We ran OFR2 on Au7Al (I4/mmm) and found that its computed band gap is 0.00 eV.